First-principles data

Crystal, Space group, Case, Functional, Remark, Result
substitutional Mn on Si sites at the (131) twin boundary of C54-TiSi2, -, "areal solute density 1/0.73 nm⁻², indices referred to a cell with a < b < c", r²SCAN, not checked against measurements, segregation energy from a substitutional site in bulk TiSi2 (negative if bound) (most stable site) -0.79 eV
hexagonal MoP, "P-6m2, #187", "boron in an interstitial position, lowest-energy site, B coordinated by 3 P and 6 Mo, referenced to α-rhombohedral B", PBEsol on rescaled r2SCAN geometries, not checked against measurements, solution energy (without zero-point energy) 2.31 eV